Simulation summary

Calculations on a surface Zr atom (bonded to 6 O, and to F of the adsorbate; 1.1 Å below the adsorbate-free surface's top heavy atom) beside intact adsorbed XeF2 on bare monoclinic ZrO2(-111) (coverage 0.75 per nm²) with HSE06 ΔSCF on r2SCAN+rVV10 geometries (remark: its lab check passed, but had no case like this; its calibration, in a metal, may not carry over; at best metastable, as a reacted form is lower; less sure for a transition metal in a compound) yield a binding energy E_b of the zirconium 3d5/2 level with respect to the vacuum level of the surface without adsorbates (calibrated to one measured line) of 187.10 eV.